DFT results

| crystal | system | functional | remark | result |
|---|---|---|---|---|
| a-Al$_2$O$_3$ (7.2 OH/nm²) | reaction O-[C4H12NSi]* + MoO2(acac)2 → O-MoO(acac)2(O[C4H12NSi])* (MoO2(acac)2 = bis(acetylacetonato)dioxomolybdenum) at a full inhibitor layer of bis(dimethylamino)dimethylsilane (bound by SiMe2(NMe2)2 + H* → SiC4H12N* + C2H7N; 1.8 per nm²), 1.11 nm² supercell | r2SCAN+rVV10 | one patch of a glass that a learned potential made; the slab has a lower form | shorter reacting Si-O distance at the transition state 1.78 angstrom; larger reactive Si-O separation at the transition state 1.83 angstrom; TS bond length of the reacting Mo–O pair 2.44 angstrom |
| bare TaN(100) (cubic, distorted) | reaction MoOF4 → MoF4* + O*, 1.54 nm² supercell | r2SCAN+rVV10 | a structure isn't fully relaxed; the ideal slab's distortion is peculiar to this cell | atoms-in-molecules (AIM) charge of the reacting Ta atom at the transition state 2.17 e; atoms-in-molecules (AIM) charge of the reacting Mo atom at the transition state 1.46 e; atoms-in-molecules (AIM) charge of the reacting O atom at the transition state -1.04 e |
| clean Mo(110) surface versus an a-HfO$_2$ surface with 6.7 OH groups per nm² | initial uptake of diethylzinc with no inhibitor, P$_{prec}$ = 10 Pa | transition-state theory on rev-vdW-DF2//r2SCAN+rVV10 (no better than guessing on published processes) | this method missed its lab check on sticking probabilities; first steps on ideal surfaces, not a film's selectivity; one patch of a glass that a learned potential made; this approach missed its lab check on selectivity; uptake on Mo(110) may be too high | lg of the substrate-to-substrate uptake rate ratio, Mo(110) divided by HfO$_2$, T = 150 °C 2.9; lg of the substrate-to-substrate uptake rate ratio, Mo(110) divided by HfO$_2$, T = 250 °C 3.4; lg of the substrate-to-substrate uptake rate ratio, Mo(110) divided by HfO$_2$, T = 350 °C 3.7 |
| amorphous HfO2 with 6.7 F per nm² | reaction Ru(tmm)(CO)3 → Ru(tmm)(CO)2* + CO (Ru(tmm)(CO)3 = tricarbonyl(trimethylenemethane)ruthenium) at a full inhibitor layer of aniline (bound by aniline → aniline*; 3.3 per nm²), 1.19 nm² cell | rev-vdW-DF2//r2SCAN+rVV10 | not checked against measurements; from a constrained structure, not a true saddle; one patch of a glass that a learned potential made; the slab has a lower form | transition-state level, with the zero of energy at the separated reactants 2.13 eV; E$_{TS}$ − E$_{IS}$, with the adsorbed state as initial state (IS) 2.64 eV; inhibitor-induced shift in transition-state energy (inhibited minus uninhibited surface, each at its best site) 1.23 eV |
| bare W(110) | reaction C5H14NSi* → CH2* + C4H12NSi* at a full inhibitor layer of (dimethylamino)trimethylsilane (bound by SiMe3(NMe2) → SiC5H14N* + ½ H2; 2.0 per nm²), 1.48 nm² cell | transition-state theory on rev-vdW-DF2//r2SCAN+rVV10 | r2SCAN+rVV10 missed its lab check on layers' densities and losses; the products may lie far above their lowest places; with estimated vibrations | base-10 logarithm of the reverse rate coefficient in s⁻¹ at 250 °C 9.2 |
| a-InGaZnO$_4$ (6.9 OH/nm²) | reaction O-H* + Hf(NEtMe)4 → O-Hf(NEtMe)3* + HNEtMe (Hf(NEtMe)4 = tetrakis(ethylmethylamido)hafnium), 10 Pa gas pressure, 2.33 nm² cell | transition-state theory on r2SCAN+rVV10 | not checked against measurements; one patch of a glass that a learned potential made; other bonds change too; the slab has a lower form | E$_a$ for desorption of the gaseous product (Arrhenius, 250 °C) 0.94 eV; base-10 logarithm of the Arrhenius A factor for release of the gaseous product from the surface, in s⁻¹, at 250 °C 18.2; decadic logarithm of the rate constant for release of the gaseous product from the surface in s⁻¹ at 250 °C 9.2 |
| bare Ru(0001) surface | reaction HfCl4 → HfCl4* (between the inhibitors) at a full inhibitor layer of (dimethylamino)dimethyl(octyl)silane (bound by SiMe2(nOct)(NMe2) → SiC12H28N* + ½ H2; 1.9 per nm²), 1.57 nm² supercell | rev-vdW-DF2//r2SCAN+rVV10 | not checked against measurements; the inhibitors move aside, over an unknown barrier | energy of the adsorbed products relative to the separated reactants -1.92 eV |
| bare Cu(111) | reaction [C2F3O2]* + Ru(tmm)(CO)3 → [C2F3O2]Ru(tmm)(CO)2* + CO (Ru(tmm)(CO)3 = tricarbonyl(trimethylenemethane)ruthenium) at a full inhibitor layer of CF3COOH (bound by CF3COOH → C2O2F3* + ½ H2; 6.1 per nm²), less one molecule per cell,, 1.48 nm² cell, gas at 10 Pa | transition-state theory on r2SCAN+rVV10 | not checked against measurements; a higher saddle may lie on the way; no saddle was found; the products lie above the transition state; with estimated vibrations | common logarithm of the net per-site reaction rate in s⁻¹ at 150 °C, competition from other reactions ignored -19.2; common logarithm of the net per-site reaction rate in s⁻¹ at 250 °C, competition from other reactions ignored -15.7; common logarithm of the net per-site reaction rate in s⁻¹ at 350 °C, competition from other reactions ignored -13.2 |
| amorphous MoO$_3$ surface bearing 4.1 OH groups per square nanometer, a model of the native oxide on Mo metal | reaction O-[C6H11]* + Hf(NMe2)4 → O-Hf(NMe2)3* + [C6H11]NMe2 (Hf(NMe2)4 = tetrakis(dimethylamido)hafnium) at a full inhibitor layer of 3-hexyne (bound by hexyne + H* → C6H11*; 2.7 per nm²), less one molecule per cell,, 1.46 nm² supercell | optB88-vdW//r2SCAN+rVV10 | not checked against measurements; from a constrained structure, not a true saddle; its electronic state is in doubt; one patch of a glass that a learned potential made | transition-state level, with the zero of energy at the separated reactants 0.01 eV; E$_{TS}$ − E$_{IS}$, with the adsorbed state as initial state (IS) 1.43 eV |
| bare TiSi$_2$ (C54) (001) | reaction C4H7O* + H2O → butanal + OH* at a full inhibitor layer of butanal (bound by butanal → C4H7O* + H*; 3.8 per nm²), 1.57 nm² supercell | optB88-vdW//r2SCAN+rVV10 | r2SCAN+rVV10 missed its lab check on layers' densities and losses; the slab has a lower form | energy of the adsorbed products relative to the separated reactants -1.14 eV; energy of the separated products relative to the separated reactants 0.32 eV; energy of desorption of the volatile product 1.46 eV |
| a-SiO$_2$ (4.1 OH/nm²) | (tert-butylimido)tris(dimethylamido)tantalum adsorbed on a full inhibitor layer of (dimethylamino)trimethylsilane (bound by SiMe3(NMe2) + H* → SiC3H9* + C2H7N; 2.8 per nm²), less one molecule per cell,, 10 Pa gas pressure, 1.45 nm² cell | transition-state theory on ωB97M-V//r2SCAN+rVV10 | not checked against measurements; one patch of a glass that a learned potential made; the slab has a lower form; with estimated vibrations | common logarithm of the fraction of sites occupied by the intact molecule at equilibrium at 250 °C, disregarding reactions -8.4 |
| bare CoSi2(111), ending in a Si-Co-Si trilayer | MoF6 adsorbed, 1.10 nm² cell | optB88-vdW//r2SCAN+rVV10 | not checked against measurements; includes a rearrangement of the surface; the adsorbed molecule has a nearly broken bond | E$_{ads}$ of the molecule (negative = bound) -1.59 eV |
| bare Co(0001) surface | reaction Ru(PhEt)(Et-chd) → Ru(Et-chd)* + PhEt* (Ru(PhEt)(Et-chd) = (1-ethyl-1,4-cyclohexadiene)(ethylbenzene)ruthenium), 1.47 nm² supercell | r2SCAN+rVV10 | this method missed its lab check on barriers; from a constrained structure, not a true saddle; the adsorbed molecule has a nearly broken bond | E$_{TS}$ − E$_{IS}$, with the adsorbed state as initial state (IS) 0.14 eV |
| clean TiN (100) facet | reaction Ru(EtCp)(NC4H4) → C11H12NRu* + H* (by C-H scission, on the surface's metal atoms; Ru(EtCp)(NC4H4) = (ethylcyclopentadienyl)(pyrrolyl)ruthenium) at a full inhibitor layer of acetic acid (bound by AcOH → C2H3O2* + ½ H2; 5.6 per nm²), 10 Pa gas pressure, 1.78 nm² cell | transition-state theory on r2SCAN+rVV10 | not checked against measurements; from a constrained structure, not a true saddle; its electronic state is in doubt; with estimated vibrations | k$_B$ T² d ln k/dT for the reaction from the adsorbed state at 250 °C 4.23 eV; log10 of the attempt frequency for reaction from the adsorbed state in s⁻¹ at 250 °C 13.1; common logarithm of the forward reaction rate coefficient (per second, from the adsorbed state) at 250 °C -27.6; base-10 logarithm of the reactive sticking coefficient, 250 °C -40.8 |
| OH-functionalized 4H-SiC(0001) with one group on each top-layer Si atom | reaction O-H* + HfCp(NMe2)3 → O-Hf(NMe2)3* + CpH (HfCp(NMe2)3 = (cyclopentadienyl)tris(dimethylamido)hafnium), 0.98 nm² supercell | HSE06-D3(BJ)//r2SCAN+rVV10 | not checked against measurements; on the hexagonally stacked one of this polytype's two terraces; other bonds change too; the gaseous product is hardly bound there | energy of the adsorbed products relative to the separated reactants -0.69 eV |
| bare Mo(110) surface | (tert-butylimido)tris(dimethylamido)tantalum adsorbed on a full inhibitor layer of (dimethylamino)trimethylsilane (bound by SiMe3(NMe2) → SiC5H14N* + ½ H2; 2.0 per nm²), 10 Pa gas pressure, 1.54 nm² cell | transition-state theory on rev-vdW-DF2//r2SCAN+rVV10 | not checked against measurements; with estimated vibrations | common logarithm of the fraction of sites occupied by the intact molecule at equilibrium at 250 °C, disregarding reactions -11.8 |